Computed values

r²SCAN gives BaRh₄Se₈ [C2/m] a number of electrons in occupied 5p states per Ba atom of 6.0, a mean energy of the filled barium 5p states measured from the valence band edge of -13.66 eV, a number of electrons in occupied 4d states per Rh atom of 7.9, a mean energy of the filled rhodium 4d states measured from the valence band edge of -2.69 eV, a number of electrons in occupied 4p states per Se atom of 4.4 and a mean energy of the filled selenium 4p states measured from the valence band edge of -3.42 eV.
r2SCAN+rVV10 gives Na₃Mn₄Te₆ [C2/m] a number of electrons in occupied 3d states per Mn atom of 5.4, a band center ε_3d − E_F of occupied Mn states of -3.08 eV, a number of electrons in occupied 5s states per Te atom of 1.8, a band center ε_5s − E_F of occupied Te states of -10.67 eV, a number of electrons in occupied 5p states per Te atom of 5.0 and a band center ε_5p − E_F of occupied Te states of -2.12 eV.
r²SCAN gives EuAg₄Sb₂ [R-3m] a number of electrons in occupied 5d states per Eu atom of 1.7, a number of electrons in occupied 4f states per Eu atom of 6.9, a band center ε_4f − E_F of occupied Eu states of -0.35 eV, a number of electrons in occupied 4d states per Ag atom of 9.9, a band center ε_4d − E_F of occupied Ag states of -5.13 eV and a number of electrons in occupied 5s states per Sb atom of 1.6.
r²SCAN gives Ga₈O₅(BO₄)(BO₃)₃ [Cm] a number of electrons in occupied 4s states per Ga atom of 0.5, a mean energy of the filled gallium 4s states measured from the valence band edge of -6.76 eV, a number of electrons in occupied 4p states per Ga atom of 0.7, a mean energy of the filled gallium 4p states measured from the valence band edge of -4.58 eV, a number of electrons in occupied 2p states per B atom of 1.0 and a mean energy of the filled boron 2p states measured from the valence band edge of -5.13 eV.
r2SCAN+rVV10 predicts that PbThCl₁₄ [P1] has a number of electrons in occupied 3p states per Cl atom of 5.2 and a mean energy of the filled chlorine 3p states measured from the valence band edge of -1.89 eV.
r²SCAN gives Sc₄Ni₂RuGa [R-3m] a number of electrons in occupied 4s states per Ga atom of 1.3, a band center ε_4s − E_F of occupied Ga states of -6.68 eV, a number of electrons in occupied 4p states per Ga atom of 2.8 and a band center ε_4p − E_F of occupied Ga states of -2.33 eV.
r2SCAN+rVV10 gives C₇H₁₃N₁₃O₅ [P-1] a number of electrons in occupied 2p states per N atom of 3.3 and a mean energy of the filled nitrogen 2p states measured from the valence band edge of -4.78 eV.
r²SCAN gives LaAg(SO₄)₂ [P-1] a number of electrons in occupied 4d states per Ag atom of 10, a mean energy of the filled silver 4d states measured from the valence band edge of -0.56 eV, a number of electrons in occupied 5d states per La atom of 1.1, a mean energy of the filled lanthanum 5d states measured from the valence band edge of -4.87 eV, a number of electrons in occupied 4f states per La atom of 0.2 and a mean energy of the filled lanthanum 4f states measured from the valence band edge of -3.31 eV.
r2SCAN+rVV10 gives Na₂Cu₂UTe₄ [C2/m] a number of electrons in occupied 3d states per Cu atom of 9.8, a band center ε_3d − E_F of occupied Cu states of -2.71 eV, a number of electrons in occupied 6d states per U atom of 2.6, a number of electrons in occupied 5f states per U atom of 3.0, a band center ε_5f − E_F of occupied U states of -1.07 eV and a number of electrons in occupied 5s states per Te atom of 1.7.
r2SCAN+rVV10 gives TiV₂Te₆ [C2/m] a number of electrons in occupied 5p states per Te atom of 4.3 and a band center ε_5p − E_F of occupied Te states of -2.67 eV.
r²SCAN gives Ti₃NiIr₂Zn₂Al [Amm2] a number of electrons in occupied 3d states per Ti atom of 3.0, a band center ε_3d − E_F of occupied Ti states of -2.07 eV, a number of electrons in occupied 3d states per Ni atom of 8.9, a band center ε_3d − E_F of occupied Ni states of -2.03 eV, a number of electrons in occupied 5d states per Ir atom of 8.0 and a band center ε_5d − E_F of occupied Ir states of -3.28 eV.
r²SCAN gives Y₇Ni₂Zn [P4/mbm] a number of electrons in occupied 4d states per Y atom of 2.2, a band center ε_4d − E_F of occupied Y states of -1.26 eV, a number of electrons in occupied 3d states per Ni atom of 8.9, a band center ε_3d − E_F of occupied Ni states of -1.95 eV, a number of electrons in occupied 3d states per Zn atom of 9.9 and a band center ε_3d − E_F of occupied Zn states of -7.05 eV.